Simulation summary

We ran HSEsol on Al2AgCuCl8 (P-4) and found that its theoretical band gap E<sub>g</sub> is 4.3 eV.
We ran PBEsol on monoclinic WGeSiO<sub>6</sub> (P2, no. 3) and found that its theoretical band gap E<sub>g</sub> is 0.4 eV.
When sphalerite-type cadmium(II) telluride (at 3 GPa) is calculated with PBE0@PBE, the theoretical band gap E<sub>g</sub> is 2.1 eV. Experiment gives CdTe (zinc blende, F-43m) at ambient pressure a band gap of 1.5 eV.
When trigonal Ga<sub>5</sub>AlAs<sub>6</sub> (P3m1, no. 156) (+2.4% biaxial strain in the (0001) plane, other dimensions held) is calculated with HSE06@PBE, the theoretical band gap E<sub>g</sub> is 0.8 eV.